When Si: silicon with 2 B added and 4 Si removed, in charge state −1, structure f3adf7 is calculated with PBEsol, the total energy change from the initial state is -3.27 eV.
We ran PBEsol on HfO2: polar orthorhombic HfO2 with 1 Al, 1 La and 1 O added, and 2 Hf removed, in charge state −2, structure 048ead and found that its total energy change from the initial state is -0.17 eV.